Calculated properties

We ran r2SCAN with half a core hole on an O atom (of a hydroxyl; neighbours Ga at 1.87 Å (which has 4 O), Zn at 2.00 Å (4 O); H at 0.989 Å; 0.99 Å from the defect) at interstitial H (charge +1; as a hydroxyl; nearest metals Ga at 2.3 Å, Zn at 2.4 Å, Zn at 2.5 Å, Ga at 2.6 Å and Zn at 3.2 Å) in a-InGaZnO4 (cooling rate 3 K/ps) (1 eV broadening, energy scale calibrated to ZnO's measured peak) (remark: not checked against measurements; a learned potential made the glass) and found that its peak cross-section of the O K-edge absorption (1st of 3 peaks) is 1.03 Mb, its peak cross-section of the O K-edge absorption (2nd of 3 peaks) is 1.40 Mb and its peak cross-section of the O K-edge absorption (3rd of 3 peaks) is 0.52 Mb.
When a defect pair of fluorine incorporated on the oxygen sublattice and a vacant silicon site in α-quartz silica (charge -1, atom: Si with 5 O at 1.67 to 1.83 Å and 1 Si at 2.50 Å, 1.8 Å from the defect) is calculated with HSE06 ΔSCF on r2SCAN geometries (remark: such values missed their lab check; the frozen core may make Si's shifts 10 to 20% too large), the core-level Si 2p binding-energy shift (relative to the perfect crystal) is -1.37 eV.